First-principles data

Mg$_{2}$S$_{4}$Si (I-42m, #121) by DFT (r2SCAN) → lowest q = 0 optical phonon frequency ν$_{opt}$ (minus sign if imaginary) 102.1 cm^-1, one-third of the trace of the high-frequency dielectric tensor 3.902, direction-averaged n(0) 1.976, refractive index difference n$_{e}$ − n$_{o}$ 0.011
chromium germanide Cr$_{3}$Ge (Pm-3n, #223), -3% biaxial strain parallel to (111) by SCAN → mean density of states in a window of roughly ±0.2 eV centred on E$_{F}$ 0.715 states/eV per atom